* PrCo₂Ge₂ (praseodymium cobalt germanide) (I4/mmm): r²SCAN average Bader charge of Pr 1.56 e, average Bader charge of Co -0.23 e, average Bader charge of Ge -0.55 e
* Pd-Pt-Zn compound PdPt₄Zn₂ (R3̄m): r²SCAN Pd 4d electron count per atom (filled states) 9.4, centre of gravity of the occupied Pd 4d states with respect to the Fermi energy -2.31 eV, Pt 5d electron count per atom (filled states) 9.1, centre of gravity of the occupied Pt 5d states with respect to the Fermi energy -3.32 eV, Zn 3d electron count per atom (filled states) 10, centre of gravity of the occupied Zn 3d states with respect to the Fermi energy -7.50 eV
* BiCrTaO₆ (bismuth chromium tantalum oxide) (Cmm2): r2SCAN+U energy above hull (E_hull) 124 meV/atom, mass per unit volume 8.15 g/cm3, ΔH_f (incl. SOC) -2.194 eV/atom
* Zr₁₀IrSb₅ (zirconium iridium antimonide) (I422): r²SCAN Zr 4d PDOS at E_F (states/eV/Zr atom) 0.90, Ir 5d PDOS at E_F (states/eV/Ir atom) 0.78, Sb 5s PDOS at E_F (states/eV/Sb atom) 0.011, Sb 5p PDOS at E_F (states/eV/Sb atom) 0.081
* Ba₂B₂O₅ (P1̄): r2SCAN shifted to the HSE06 gap real part of the refractive index at 589 nm with the electric field 32° off the a axis 1.66, index of refraction at 589 nm for light polarized 24° from the c-axis 1.71, refractive index at 589 nm in a direction 29° from the b axis 1.72
* NaCe3GeS7 (P63): r²SCAN total magnetic moment per atom 0.25 Bohr magnetons per atom
* LiLaSe2 (R-3m): r2SCAN+rVV10 electron mass m* in the basal (ab) plane 0.54 m₀, effective mass of electrons along the crystallographic c axis 0.48 m₀
* CsLiYBr5 (C2/c): r2SCAN+rVV10 average Bader charge of Cs 0.86 e, average Bader charge of Li 0.90 e, average Bader charge of Y 2.10 e, average Bader charge of Br -0.77 e